Computed values

Ga on As's site next to interstitial H in zinc-blende GaAs (F-43m) (charge 0, spin 1/2, about Cs symmetry, nucleus: As with 4 Ga at 2.44 to 2.46 Å, 4.11 Å from the atom with the most spin, mean of 2 alike) was studied in DD-PBE0 on HSE06 geometries, where its quadrupole coupling eQVzz/h of ⁷⁵As equals 11.9 MHz and its net spin on the atom (in its Voronoi cell) equals 0.039 electrons.